| compound | space group | method | cell volume per atom [Å³/atom] |
|---|---|---|---|
| monoclinic Cd2Hg3STe4 | Cm, no. 8 | HSE06 | 33 |